Computed values

crystal & space group & theory & result \\
\hline
Au$_{2}$BaSSe$_{3}$Sn & P1, #1 & r²SCAN+rVV10 & single-crystal elastic constant C45 -2.1 GPa; single-crystal elastic constant C46 1.1 GPa; single-crystal elastic constant C56 0.2 GPa \\
C$_{2}$Cr$_{4}$GeSi & P$\bar{6}$m2, #187 & r²SCAN & Fermi-level DOS projected onto Cr 3d orbitals (per eV per Cr atom) 1.07; Fermi-level DOS projected onto Ge 4s orbitals (per eV per Ge atom) 0.013; Fermi-level DOS projected onto Ge 4p orbitals (per eV per Ge atom) 0.25; Fermi-level DOS projected onto Si 3p orbitals (per eV per Si atom) 0.095; Fermi-level DOS projected onto C 2p orbitals (per eV per C atom) 0.11 \\